First-principles data

Q: What does rev-vdW-DF2//r²SCAN+rVV10 give for the reaction PCl3(g) → PCl2* + Cl* (dissociative adsorption) at the two atoms of one dimer (bare Si and bare Si) on otherwise saturated Cl/Si(001)-(2×1) surface (cell area 2.36 nm²) (remark: not checked against measurements)?
A: The adsorption energy prior to reaction (negative values indicate binding) is -0.79 eV and the reaction energy ΔE (separated reactants → product) is -2.59 eV.